Formula	Symmetry	Method	Result
Sc8AsSe4S3	R-3m	r²SCAN	shortest Sc–S bond length 2.59 Å; shortest Sc–As bond length 2.63 Å; shortest Sc–Se bond length 2.75 Å
C24H24F6PS16	P-1	r2SCAN+rVV10	Drude plasma frequency 0.83 eV; v_F,rms 2.35 ×10⁵ m/s; product of resistivity and mean free path 174 ×10⁻¹⁶ Ω m²; minimum unscreened plasma frequency 0.01 eV; maximum plasma frequency 1.18 eV; figure of merit ρλ along the optimal transport axis 92.9 ×10⁻¹⁶ Ω m²
monoclinic Rh₂MnNa₂S₆	C2/m	r²SCAN	per-atom electron population of the occupied Mn(3d) states 5.2; barycentre of the filled part of the Mn 3d band referenced to the valence band edge E_v -3.39 eV; per-atom electron population of the occupied Rh(4d) states 7.8; barycentre of the filled part of the Rh 4d band referenced to the valence band edge E_v -2.34 eV; per-atom electron population of the occupied S(3p) states 4.6; barycentre of the filled part of the S 3p band referenced to the valence band edge E_v -3.11 eV
trigonal Pt₃Ni₈Nb	P3m1	r²SCAN	absolute local spin moment on Pt including SOC 0.10 Bohr magnetons; total spin magnetic moment with spin-orbit coupling 4.66 μB per formula unit